Computed values

[r2SCAN+rVV10] TlUSeS2 (space group Pmmn): effective mass of electrons along the crystallographic a axis = 0.71 m_e, effective mass of electrons along the crystallographic c axis = 1.6 m_e, electron effective mass me* along the b direction = 4.3 m_e
[r2SCAN+rVV10] TlBeGaCl4 (space group #11): electron DOS mass mde = 0.98 m_e, Nc at 300 K = 2.4e+19 cm⁻³, energy of the next conduction band above the lowest one = 0.15 eV, effective mass of holes = 1.3 m_e, effective hole mass for density of states calculations = 2.0 m_e, effective DOS Nv (T = 300 K) = 7.1e+19 cm⁻³
[DFT-r2SCAN] Sr2Pt3Ga4Ge (space group #115): imaginary part of the interband dielectric function at 0.5 eV = 62, imaginary part of the interband dielectric function at 0.75 eV = 38, imaginary part of the interband dielectric function at 1 eV = 33, imaginary part of the interband dielectric function at 1.25 eV = 30, imaginary part of the interband dielectric function at 1.5 eV = 28, imaginary part of the interband dielectric function at 2 eV = 18
[DFT-r2SCAN] K3Pb(HF2)F6 (space group #15): formation energy = -2.6 eV atom⁻¹
[DFT-r2SCAN] CrB-type SrGe: mean imaginary dielectric constant ε₂ due to interband transitions at wavelengths of 800 to 2500 nm = 7.9
[DFT-r2SCAN] SrZnPF (space group P4/nmm): pressure derivative of the band gap = 1.0 meV/GPa, calculated band gap volume deformation potential = -0.06 eV, calculated volume deformation potential of the minimum direct band gap = -0.06 eV, bulk modulus B = 64.7 GPa
[r2SCAN+U] CdNi4O8 (space group #166): θCW = -64 K
[r2SCAN+rVV10] ZrBi2 (space group #140): volume = 26 Å3/atom
[DFT-r2SCAN] TiNiCu (space group #107): CIELAB lightness L* = 77, a* coordinate in CIELAB color space = 1, CIELAB yellow-blue coordinate b* = -7, C* (CIELAB color) = 7
[r2SCAN+rVV10 shifted to the HSE06 gap] C11H14ClNO2 (space group #4): refractive index at 589 nm in a direction 22° from the a axis = 1.64, refractive index along the b axis at 589 nm = 1.72, n at 589 nm along the indicatrix axis 42° from the crystallographic c axis = 1.83
[DFT-r2SCAN] SrIr4Ga2Ge4 (space group #121): electron DOS mass mde = 2.2 m_e, Nc at 300 K = 8.3e+19 cm⁻³, energy of the next conduction band above the lowest one = 0.00 eV, effective mass of holes = 0.35 m_e, effective hole mass for density of states calculations = 0.56 m_e, effective DOS Nv (T = 300 K) = 1e+19 cm⁻³
[DFT-r2SCAN] La2Zn2Al (space group #12): plasma frequency = 2.20 eV, square root of the mean-square Fermi velocity = 2.84 ×10⁵ m/s, ρλ = 31.0 ×10⁻¹⁶ Ω m², lowest plasma frequency ωp = 2.09 eV, Drude plasma energy (maximum over directions) = 2.34 eV, resistivity–mean free path product along the best axis = 28.2 ×10⁻¹⁶ Ω m²